First-principles data

tetragonal Pd14InSb (space group P4/mmm, no. 123), neutral antimony-on-palladium antisite defect (site 2 of 5), vs. pure elements, 32 atoms/cell by GGA-PBEsol => formation energy -1.61 eV
cubic ZrZn3 (space group Pm-3m, no. 221), tungsten on the zirconium site, 1 of 8 replaced by r²SCAN => unit-cell parameter a 4.003 angstrom, average bond length at the dopant site (12 nearest neighbors) 2.761 angstrom, volumetric strain based on volume per atom -2.283 %
VRu, (110) film, about 13 Å thick by HISS => computed bandgap 0.00 eV
Mg4CuGa (space group I422) by GGA-PBEsol => near-Fermi-level density of states (DOS, window half-width ≈ 0.4 eV) 0.374 states/eV per atom